At the r2SCAN+rVV10 level, CsNaMgTe<sub>2</sub> [C2/m, No. 12] shows a main component V<sub>zz</sub> of the EFG tensor at Cs of -4.72 ×10²¹ V/m², an electric field gradient asymmetry η at the cesium nucleus of 0.71, a magnitude of C<sub>Q</sub>(Cs) of 0.391 MHz, a highest nuclear quadrupole resonance frequency of cesium of 0.079 MHz, a main component V<sub>zz</sub> of the EFG tensor at Na of -0.22 ×10²¹ V/m² and an electric field gradient asymmetry η at the sodium nucleus of 0.43.
According to r2SCAN+U, YFe<sub>3</sub>(BO<sub>3</sub>)<sub>4</sub> [P3<sub>1</sub>21, No. 152] has a main component V<sub>zz</sub> of the EFG tensor at Y of -3.83 ×10²¹ V/m² and an electric field gradient asymmetry η at the yttrium nucleus of 0.52.
At the r²SCAN level, ThNiIn [P-62m] shows a main component V<sub>zz</sub> of the EFG tensor at Th of -17.1 ×10²¹ V/m², an electric field gradient asymmetry η at the thorium nucleus of 0.90, a magnitude of C<sub>Q</sub>(Th) of 1288 MHz, a highest nuclear quadrupole resonance frequency of thorium of 347 MHz, a main component V<sub>zz</sub> of the EFG tensor at In of 5.94 ×10²¹ V/m² and an electric field gradient asymmetry η at the indium nucleus of 0.48.
At the r²SCAN level, MgNi<sub>6</sub>Ge<sub>6</sub> [P6/mmm, No. 191] shows a main component V<sub>zz</sub> of the EFG tensor at Mg of -0.65 ×10²¹ V/m², an electric field gradient asymmetry η at the magnesium nucleus of 0.00, a magnitude of C<sub>Q</sub>(Mg) of 3.14 MHz, a highest nuclear quadrupole resonance frequency of magnesium of 0.941 MHz, a main component V<sub>zz</sub> of the EFG tensor at Ni of -2.79 ×10²¹ V/m² and an electric field gradient asymmetry η at the nickel nucleus of 0.57.
According to r2SCAN+U+rVV10, thallium calcium chromium chloride (TlCaCrCl6) [P-31c, No. 163] has a main component V<sub>zz</sub> of the EFG tensor at Tl of -3.33 ×10²¹ V/m², an electric field gradient asymmetry η at the thallium nucleus of 0.00, a main component V<sub>zz</sub> of the EFG tensor at Ca of 1.40 ×10²¹ V/m², an electric field gradient asymmetry η at the calcium nucleus of 0.00, a magnitude of C<sub>Q</sub>(Ca) of 1.39 MHz and a highest nuclear quadrupole resonance frequency of calcium of 0.297 MHz.
According to r2SCAN+rVV10, SrAu2Bi4 [Cmmm] has a main component V<sub>zz</sub> of the EFG tensor at Sr of 2.94 ×10²¹ V/m², an electric field gradient asymmetry η at the strontium nucleus of 0.10, a magnitude of C<sub>Q</sub>(Sr) of 21.7 MHz and a highest nuclear quadrupole resonance frequency of strontium of 3.61 MHz.
According to r²SCAN, MgPd<sub>2</sub> [Pnma, No. 62] has a main component V<sub>zz</sub> of the EFG tensor at Mg of 0.38 ×10²¹ V/m², an electric field gradient asymmetry η at the magnesium nucleus of 0.55, a magnitude of C<sub>Q</sub>(Mg) of 1.81 MHz and a highest nuclear quadrupole resonance frequency of magnesium of 0.516 MHz.
At the r²SCAN level, BaPtGeO<sub>6</sub> [P312, No. 149] shows a main component V<sub>zz</sub> of the EFG tensor at Ba of -13.0 ×10²¹ V/m², an electric field gradient asymmetry η at the barium nucleus of 0.00, a magnitude of C<sub>Q</sub>(Ba) of 74.3 MHz, a highest nuclear quadrupole resonance frequency of barium of 37.2 MHz, a main component V<sub>zz</sub> of the EFG tensor at Ge of 1.72 ×10²¹ V/m² and an electric field gradient asymmetry η at the germanium nucleus of 0.00.
According to r2SCAN+rVV10, Ni<sub>3</sub>GaTe<sub>2</sub> [P6<sub>3</sub>/mmc, No. 194] has a main component V<sub>zz</sub> of the EFG tensor at Ga of 16.0 ×10²¹ V/m², an electric field gradient asymmetry η at the gallium nucleus of 0.00, a magnitude of C<sub>Q</sub>(Ga) of 66.1 MHz, a highest nuclear quadrupole resonance frequency of gallium of 33.1 MHz, a main component V<sub>zz</sub> of the EFG tensor at Te of -4.38 ×10²¹ V/m² and an electric field gradient asymmetry η at the tellurium nucleus of 0.00.
At the r²SCAN level, ZrTiCoPd [P4mm, No. 99] shows a main component V<sub>zz</sub> of the EFG tensor at Zr of -6.41 ×10²¹ V/m², an electric field gradient asymmetry η at the zirconium nucleus of 0.00, a magnitude of C<sub>Q</sub>(Zr) of 27.3 MHz, a highest nuclear quadrupole resonance frequency of zirconium of 8.18 MHz, a main component V<sub>zz</sub> of the EFG tensor at Ti of 1.66 ×10²¹ V/m² and an electric field gradient asymmetry η at the titanium nucleus of 0.00.
At the r2SCAN+rVV10 level, Na2I3Br6 [C2/c] shows a main component V<sub>zz</sub> of the EFG tensor at Na of -0.26 ×10²¹ V/m², an electric field gradient asymmetry η at the sodium nucleus of 0.49, a magnitude of C<sub>Q</sub>(Na) of 0.657 MHz and a highest nuclear quadrupole resonance frequency of sodium of 0.342 MHz.
According to r2SCAN+rVV10, K3La2CeS6 [C2/m] has a main component V<sub>zz</sub> of the EFG tensor at La of 5.95 ×10²¹ V/m², an electric field gradient asymmetry η at the lanthanum nucleus of 0.01, a magnitude of C<sub>Q</sub>(La) of 29.7 MHz and a highest nuclear quadrupole resonance frequency of lanthanum of 6.35 MHz.
At the r2SCAN+rVV10 level, Ca<sub>2</sub>InBi<sub>6</sub> [C2/m, No. 12] shows a main component V<sub>zz</sub> of the EFG tensor at Ca of 0.46 ×10²¹ V/m², an electric field gradient asymmetry η at the calcium nucleus of 0.12, a magnitude of C<sub>Q</sub>(Ca) of 0.456 MHz, a highest nuclear quadrupole resonance frequency of calcium of 0.098 MHz, a main component V<sub>zz</sub> of the EFG tensor at In of 5.21 ×10²¹ V/m² and an electric field gradient asymmetry η at the indium nucleus of 0.72.
At the r²SCAN level, SrMn<sub>2</sub>PN<sub>2</sub> [P2<sub>1</sub>, No. 4] shows a main component V<sub>zz</sub> of the EFG tensor at Sr of 7.15 ×10²¹ V/m², an electric field gradient asymmetry η at the strontium nucleus of 0.47, a magnitude of C<sub>Q</sub>(Sr) of 52.7 MHz, a highest nuclear quadrupole resonance frequency of strontium of 8.62 MHz, a main component V<sub>zz</sub> of the EFG tensor at P of -3.53 ×10²¹ V/m² and an electric field gradient asymmetry η at the phosphorus nucleus of 0.58.
According to r²SCAN, Fr2AgInF6 [Fm-3m] has a main component V<sub>zz</sub> of the EFG tensor at Fr of 0.00 ×10²¹ V/m², a main component V<sub>zz</sub> of the EFG tensor at Ag of 0.00 ×10²¹ V/m², a main component V<sub>zz</sub> of the EFG tensor at In of 0.00 ×10²¹ V/m², a main component V<sub>zz</sub> of the EFG tensor at F of 9.46 ×10²¹ V/m² and an electric field gradient asymmetry η at the fluorine nucleus of 0.00.
According to r²SCAN, Y<sub>4</sub>PSeS<sub>2</sub> [P2/m, No. 10] has a main component V<sub>zz</sub> of the EFG tensor at P of -0.32 ×10²¹ V/m², an electric field gradient asymmetry η at the phosphorus nucleus of 0.42, a main component V<sub>zz</sub> of the EFG tensor at Se of 1.45 ×10²¹ V/m² and an electric field gradient asymmetry η at the selenium nucleus of 0.58.
According to r2SCAN+rVV10, Zn<sub>3</sub>In<sub>2</sub>F<sub>8</sub> [C2/m, No. 12] has a main component V<sub>zz</sub> of the EFG tensor at In of -8.23 ×10²¹ V/m², an electric field gradient asymmetry η at the indium nucleus of 0.09, a magnitude of C<sub>Q</sub>(In) of 154 MHz and a highest nuclear quadrupole resonance frequency of indium of 25.6 MHz.
According to r2SCAN+U, PbV(PO<sub>4</sub>)<sub>2</sub> [C2/m, No. 12] has a main component V<sub>zz</sub> of the EFG tensor at Pb of -16.6 ×10²¹ V/m², an electric field gradient asymmetry η at the lead nucleus of 0.36, a main component V<sub>zz</sub> of the EFG tensor at V of 5.59 ×10²¹ V/m², an electric field gradient asymmetry η at the vanadium nucleus of 0.98, a magnitude of C<sub>Q</sub>(V) of 7.02 MHz and a highest nuclear quadrupole resonance frequency of vanadium of 1.35 MHz.
At the r²SCAN level, CuIn<sub>2</sub>SeS<sub>3</sub> [P1, No. 1] shows a main component V<sub>zz</sub> of the EFG tensor at Cu of -6.14 ×10²¹ V/m², an electric field gradient asymmetry η at the copper nucleus of 0.80, a magnitude of C<sub>Q</sub>(Cu) of 32.7 MHz, a highest nuclear quadrupole resonance frequency of copper of 18.0 MHz, a main component V<sub>zz</sub> of the EFG tensor at Se of -13.4 ×10²¹ V/m² and an electric field gradient asymmetry η at the selenium nucleus of 0.29.
According to r2SCAN+rVV10, La<sub>4</sub>YSe<sub>5</sub> [I4/m, No. 87] has a main component V<sub>zz</sub> of the EFG tensor at La of 1.70 ×10²¹ V/m², an electric field gradient asymmetry η at the lanthanum nucleus of 0.42, a magnitude of C<sub>Q</sub>(La) of 8.47 MHz, a highest nuclear quadrupole resonance frequency of lanthanum of 1.78 MHz, a main component V<sub>zz</sub> of the EFG tensor at Y of 3.98 ×10²¹ V/m² and an electric field gradient asymmetry η at the yttrium nucleus of 0.00.
According to r²SCAN, La<sub>2</sub>Co<sub>3</sub>Ge<sub>5</sub> [Ibam, No. 72] has a main component V<sub>zz</sub> of the EFG tensor at La of 2.05 ×10²¹ V/m², an electric field gradient asymmetry η at the lanthanum nucleus of 0.12, a magnitude of C<sub>Q</sub>(La) of 10.2 MHz and a highest nuclear quadrupole resonance frequency of lanthanum of 2.18 MHz.
According to r²SCAN, Na<sub>3</sub>In<sub>3</sub>IrO<sub>8</sub> [R-3m, No. 166] has a main component V<sub>zz</sub> of the EFG tensor at Na of -0.57 ×10²¹ V/m², an electric field gradient asymmetry η at the sodium nucleus of 0.31, a magnitude of C<sub>Q</sub>(Na) of 1.43 MHz, a highest nuclear quadrupole resonance frequency of sodium of 0.728 MHz, a main component V<sub>zz</sub> of the EFG tensor at In of 9.24 ×10²¹ V/m² and an electric field gradient asymmetry η at the indium nucleus of 0.18.
According to r²SCAN, Ag2Ga3 [P-3m1] has a main component V<sub>zz</sub> of the EFG tensor at Ag of 1.33 ×10²¹ V/m² and an electric field gradient asymmetry η at the silver nucleus of 0.00.
According to r2SCAN+U, MnSb<sub>4</sub>O<sub>6</sub>Cl<sub>2</sub> [P2<sub>1</sub>2<sub>1</sub>2<sub>1</sub>, No. 19] has a main component V<sub>zz</sub> of the EFG tensor at Mn of -4.61 ×10²¹ V/m², an electric field gradient asymmetry η at the manganese nucleus of 0.87, a magnitude of C<sub>Q</sub>(Mn) of 36.8 MHz and a highest nuclear quadrupole resonance frequency of manganese of 9.95 MHz.
According to r²SCAN, Sc6SiTe3Se2 [C2/m] has a main component V<sub>zz</sub> of the EFG tensor at Si of 0.16 ×10²¹ V/m², an electric field gradient asymmetry η at the silicon nucleus of 0.19, a main component V<sub>zz</sub> of the EFG tensor at Se of -1.76 ×10²¹ V/m² and an electric field gradient asymmetry η at the selenium nucleus of 0.06.
At the r²SCAN level, Sc<sub>2</sub>Pd<sub>2</sub>Al<sub>3</sub> [C2/m, No. 12] shows a main component V<sub>zz</sub> of the EFG tensor at Sc of -2.01 ×10²¹ V/m², an electric field gradient asymmetry η at the scandium nucleus of 0.54, a magnitude of C<sub>Q</sub>(Sc) of 10.7 MHz, a highest nuclear quadrupole resonance frequency of scandium of 2.22 MHz, a main component V<sub>zz</sub> of the EFG tensor at Pd of 4.28 ×10²¹ V/m² and an electric field gradient asymmetry η at the palladium nucleus of 0.90.
At the r2SCAN+rVV10 level, Tl<sub>3</sub>MnPa<sub>2</sub>S<sub>6</sub> [C2/m, No. 12] shows a main component V<sub>zz</sub> of the EFG tensor at Mn of 0.49 ×10²¹ V/m², an electric field gradient asymmetry η at the manganese nucleus of 0.42, a magnitude of C<sub>Q</sub>(Mn) of 3.91 MHz and a highest nuclear quadrupole resonance frequency of manganese of 1.13 MHz.
According to r²SCAN, TiFe<sub>6</sub>Sn<sub>6</sub> [P6/mmm, No. 191] has a main component V<sub>zz</sub> of the EFG tensor at Ti of -3.04 ×10²¹ V/m², an electric field gradient asymmetry η at the titanium nucleus of 0.00, a magnitude of C<sub>Q</sub>(Ti) of 18.2 MHz, a highest nuclear quadrupole resonance frequency of titanium of 3.90 MHz, a main component V<sub>zz</sub> of the EFG tensor at Fe of 3.66 ×10²¹ V/m² and an electric field gradient asymmetry η at the iron nucleus of 0.93.
At the r²SCAN level, Ta<sub>3</sub>InB<sub>2</sub> [P6<sub>3</sub>/mmc, No. 194] shows a main component V<sub>zz</sub> of the EFG tensor at In of -20.2 ×10²¹ V/m², an electric field gradient asymmetry η at the indium nucleus of 0.00, a magnitude of C<sub>Q</sub>(In) of 377 MHz, a highest nuclear quadrupole resonance frequency of indium of 62.8 MHz, a main component V<sub>zz</sub> of the EFG tensor at B of 0.27 ×10²¹ V/m² and an electric field gradient asymmetry η at the boron nucleus of 0.00.
According to r²SCAN, Zr<sub>2</sub>TiNiPd<sub>3</sub>As<sub>4</sub> [Pm, No. 6] has a main component V<sub>zz</sub> of the EFG tensor at Ti of -1.79 ×10²¹ V/m², an electric field gradient asymmetry η at the titanium nucleus of 0.44, a magnitude of C<sub>Q</sub>(Ti) of 10.7 MHz, a highest nuclear quadrupole resonance frequency of titanium of 2.24 MHz, a main component V<sub>zz</sub> of the EFG tensor at Ni of 3.65 ×10²¹ V/m² and an electric field gradient asymmetry η at the nickel nucleus of 0.19.
At the r2SCAN+rVV10 level, C<sub>30</sub>H<sub>38</sub>N<sub>6</sub>O<sub>2</sub> [P-1, No. 2] shows a main component V<sub>zz</sub> of the EFG tensor at O of 17.2 ×10²¹ V/m², an electric field gradient asymmetry η at the oxygen nucleus of 0.57, a magnitude of C<sub>Q</sub>(O) of 10.7 MHz and a highest nuclear quadrupole resonance frequency of oxygen of 3.03 MHz.
At the r²SCAN level, orthorhombic EuNbO<sub>3</sub> shows a main component V<sub>zz</sub> of the EFG tensor at Eu of -6.30 ×10²¹ V/m², an electric field gradient asymmetry η at the europium nucleus of 0.48, a magnitude of C<sub>Q</sub>(Eu) of 137 MHz, a highest nuclear quadrupole resonance frequency of europium of 39.6 MHz, a main component V<sub>zz</sub> of the EFG tensor at Nb of -0.64 ×10²¹ V/m² and an electric field gradient asymmetry η at the niobium nucleus of 0.23.